[HSE] disilicon dinitride oxide in Cmc2₁, complex of a nitrogen antisite on the oxygen site and a nitrogen antisite on the oxygen site, charge +1, spin 1/2, about Cs symmetry, nucleus: N with 1 N at 1.37 Å and 2 Si at 1.84 Å, part of the defect and with the most spin: smallest-magnitude principal value of the ¹⁴N hyperfine tensor = -3.85 MHz, ¹⁴N A-tensor eigenvalue of intermediate magnitude = -4.33 MHz, largest-magnitude principal component of the nitrogen-14 hyperfine interaction = 76.3 MHz, core-polarization correction to the ¹⁴N Fermi-contact hyperfine coupling = -26.6 MHz
[PBE0-D3(BJ)//ωB97X-D3(BJ)] gas-phase abstraction Co(Me-amd)2 + OH → Co(CH3NC(CH2)NCH3)(Me-amd) + H2O, Me-amd: N,N'-dimethylacetamidinate (remark: the same calculation in ωB97M-V missed its lab check on transition metals' reaction enthalpies; a ground state's spin is unsure): ΔH_rxn at 298 K = -83.4 kJ/mol